F penetration into NiSi(010) (Ni/Si termination), b < a < c setting, least strongly bound atom of a 5.2 nm⁻² F adlayer (3/cell), the rest staying adsorbed, lowest-energy surface site → lowest-energy site ≤ 2.15 Å deep / rev-vdW-DF2 + harmonic transition-state theory (remark: not checked against measurements; rough, as the saddle is mainly a motion of other atoms; the saddle leads to a state with a displaced host atom) / log₁₀(k/s⁻¹) at 200 °C: -28.5 / log₁₀(k/s⁻¹) at 300 °C: -21.4 / log₁₀(k/s⁻¹) at 400 °C: -16.3
inward diffusion of N at the Al-terminated (110) surface of the γ phase of TiAl, indices of the four-atom cell, 1.5 N atoms/nm², from its most stable site on the surface to that up to 2.15 Å deep / r2SCAN+rVV10 + harmonic transition-state theory on rescaled rev-vdW-DF2 geometries and vibrations (remark: not checked against measurements; the slab may have a lower magnetic state) / log₁₀(k/s⁻¹) at 200 °C: -6.1 / log₁₀(k/s⁻¹) at 300 °C: -2.8 / log₁₀(k/s⁻¹) at 400 °C: -0.4
HfSiO₄ in non-crystalline form, reaction Si-O + H2S → Si-SH + H-O of one molecule with one Si-O bond, one typical bond, r(Si–O) = 1.66 Å, CN(attacked Si) = 4 O, CN(leaving O) = 1 Si + 2 Hf, θ at O = 100°, 101° relative to the bond / transition-state theory on r2SCAN+rVV10 (remark: not checked against measurements; a learned potential made the glass; may be several orders of magnitude too high; the search is unsure in glasses with a metal; leaves out any barrier to the bond's final parting; a higher saddle may lie on the way; no tunnelling or back reaction) / log10(k/s⁻¹) at 25 °C, with the molecule already next to the bond: -19.8 / base-10 logarithm of the per-bond reaction rate in s⁻¹ under equilibrium with the gas phase (p = 1 bar, T = 25 °C): -29.9
inward hopping of N atoms at the Al-terminated (001) facet of θ-CuAl₂, θ_N = 5.5 nm⁻² (4 atoms/cell), least-bound atom, IS: lowest subsurface minimum at depth ≤ 2.15 Å, FS: lowest minimum at depth 2.15–5 Å, rest of the adlayer still adsorbed / r2SCAN+rVV10 + harmonic transition-state theory on rescaled rev-vdW-DF2 geometries and vibrations (remark: not checked against measurements; a whole plane shifted sideways, so it may depend on the slab's size) / log₁₀(k/s⁻¹) at 200 °C: 2.9 / log₁₀(k/s⁻¹) at 300 °C: 4.7 / log₁₀(k/s⁻¹) at 400 °C: 6.0
hydrogen diffusion from below toward the W(100) surface, hydrogen coverage 1.2 nm⁻², from the most favorable site 2.15–4.3 Å beneath the surface to the most favorable one at most 2.15 Å beneath it, neglecting quantum tunneling / r2SCAN+rVV10 + harmonic transition-state theory on rescaled rev-vdW-DF2 geometries and vibrations (remark: the same calculation in rev-vdW-DF2 missed its lab check) / log₁₀(k/s⁻¹) at 200 °C: 9.7 / log₁₀(k/s⁻¹) at 300 °C: 10.3 / log₁₀(k/s⁻¹) at 400 °C: 10.8
amorphous InGaZnO4, reaction Zn-O + CH3OH → Zn-OCH3 + H-O of one molecule with one Zn-O bond, at one 1.97 Å bond picked for a low transition state, with the attacked Zn bonded to 4 O, and the leaving O to 2 Zn and 2 In at angles of 84°, 113° and 166° to the bond / transition-state theory on r2SCAN+rVV10 (remark: not checked against measurements; a learned potential made the glass; other bonds change too; the search is unsure in glasses with a metal; the highest of 2 saddles; includes the molecule's move from another atom, where it may react more easily; rough, as the saddle's unstable mode wasn't resolved; a higher saddle may lie on the way; no tunnelling or back reaction) / log10(k/s⁻¹) at 400 °C, with the molecule already next to the bond: 12.4 / log10(k/s⁻¹) at 900 °C, with the molecule already next to the bond: 12.6
ZnSnO₃ in non-crystalline form, reaction Sn-O + H2 → Sn-H + H-O of one molecule with one Sn-O bond, one typical bond, r(Sn–O) = 2.09 Å, CN(attacked Sn) = 6 O, CN(leaving O) = 2 Sn + 1 Zn, θ at O = 98°, 108° relative to the bond / transition-state theory on r2SCAN+rVV10 (remark: not checked against measurements; a learned potential made the glass; other bonds change too; may be several orders of magnitude too high; the search is unsure in glasses with a metal; reducing the cations instead may be far more favourable; no tunnelling or back reaction) / log10(k/s⁻¹) at 25 °C, with the molecule already next to the bond: -8.6 / base-10 logarithm of the per-bond reaction rate in s⁻¹ under equilibrium with the gas phase (p = 1 bar, T = 25 °C): -30.1
H diffusion toward the bulk at the Si-terminated Mo₃Si(110) surface, most weakly bound H of a 10.3 atoms/nm² adlayer (7 per cell), others left on the surface, from its most stable surface site to the most stable site up to 2.15 Å deep, no tunneling / RPBE + harmonic transition-state theory on rescaled rev-vdW-DF2 geometries and vibrations (remark: not checked against measurements; a lower route may have been missed) / log₁₀(k/s⁻¹) at 200 °C: 1.7 / log₁₀(k/s⁻¹) at 300 °C: 3.7 / log₁₀(k/s⁻¹) at 400 °C: 5.1